Calculated properties

Co2Si(001) [Pnma] deposited on ZnTe(110) [F-43m] by r²SCAN+rVV10 (remark: this method failed a lab check: work of separation) => W_sep 1.68 J/m²
NiGe(001) [Pnma] deposited on 4H SiC(11-20) by r²SCAN+rVV10 (remark: this method failed a lab check: work of separation) => W_sep 2.50 J/m²
SnO(001) [P4/nmm] deposited on ZnO(11-20) [P6_3mc] by r²SCAN+rVV10 => W_sep 0.789 J/m², shortest interatomic distance across the interface 2.70 Å, interface dipole -1.16 eV
BaCO3(100) [Pnma] deposited on MoTe2(0001) [P6_3/mmc], fit 2 by r²SCAN+rVV10 => W_sep 0.292 J/m², shortest interatomic distance across the interface 3.13 Å, interface dipole -0.155 eV